First-principles data

Formula; Space group; System; Functional; Energy in RPBE above the mixture of its competing phases [meV per atom]
Lu15MgTi7SbO40; P1; compare: mixture; RPBE against the same mixture relaxed again; 40